According to r2SCAN, VTaO<sub>5</sub> [Pm, No. 6] (remark: doubtful) has an effective mass of electrons of 1.28 mₑ. According to PBE, Nb<sub>3</sub>NaK<sub>2</sub>O<sub>9</sub> [P3m1, No. 156] has a cell volume per atom of 13 Å³/atom. According to PBEsol, GeSb<sub>2</sub>Te<sub>4</sub> [R-3m, No. 166] (under uniaxial strain of -1% in the [1-100] direction) has a lattice parameter along the a axis of 4.219 Å, a unit-cell parameter c of 38.92 Å, a crystallographic density D<sub>x</sub> of 6.812 g/cc, a mean nearest-neighbour (NN) spacing of 2.968 Å, a shortest Te–neighbor distance in the first coordination shell of 2.929 Å and a maximum first-shell bond length around tellurium of 3.243 Å. In experiments on unstrained GeSb2Te4 (stable, layered, R-3m), the density is 6.467 g/cm³ (calculated from lattice parameters). In experiments on unstrained GeSb2Te4 (trigonal, R-3m), a = 4.25, c = 41 Å. According to r²SCAN+D3(BJ), AlAg [P-6m2, No. 187] (+2.4% (0001) biaxial strain, out-of-plane dimension fixed) has a density of states within about 0.2 eV of the Fermi energy of 0.234 states/eV per atom, an average Fermi velocity of 10.11 10⁵ m/s, a strain energy E<sub>s</sub> of 13.06 meV per atom and an average in-plane stress (tensile positive) of 5.399 GPa. According to PBEsol, SnSb [P4/mmm] has a density of states within about 0.2 eV of the Fermi energy of 0.558 states/eV per atom. According to PBE, BiCs<sub>2</sub>AsO<sub>4</sub> [C2, No. 5] (lattice fixed to that of Cs<sub>2</sub>BiSbO<sub>4</sub>) has a mean nearest-neighbour (NN) spacing of 2.221 Å and a ⟨d<sub>NN</sub>⟩ (As site, 4-fold coordination) of 2.014 Å. According to PBEsol, Nb<sub>2</sub>AsP [Imm2, No. 44] (under uniaxial strain of +3% in the [010] direction) has a maximum first-shell bond length around niobium of 2.619 Å and an avg. transverse strain ε<sub>T</sub> of -1.036 %. According to PET-OMat-S (machine-learned potential), GaYN<sub>2</sub> [Pmc2<sub>1</sub>, No. 26] has a lowest zone-centre optic mode frequency (negative when imaginary) of 86.85 cm^-1.